hydroxylated α-cristobalite SiO2(101) (single silanols, 4.9 OH/nm²), band of the bend of OH bonded to Si (mixed with the Si-O stretch of OH bonded to Si; motion of the slab's own bonds; the lower in wavenumber of 2 such; one mode per cell) at the reacting site after the step Y-O-H* + HfCl4 → Y-O-HfCl3* + HCl (earlier: YCp3 binds at O-H and loses Cp as CpH, then H2O replaces the grafted group's Cp with OH, releasing CpH (twice)), cell area 1.6 nm²; r2SCAN+rVV10 (remark: not checked against measurements; one OH had gained or lost an atom beforehand, which the equation doesn't show; the product may have lower forms; less sure, as it couples to atoms that were held); out-of-plane IR intensity per cell: 17 km/mol
Si(100)-2×1 saturated with one NH2 and one H per dimer (NH2 groups aligned on one side of the row), band of the antisymmetric N-H stretch of NH2 bonded to Si (4 modes per cell), cell area 1.2 nm²; rev-vdW-DF2 (remark: not checked against measurements); out-of-plane IR intensity per cell: 3.4 km/mol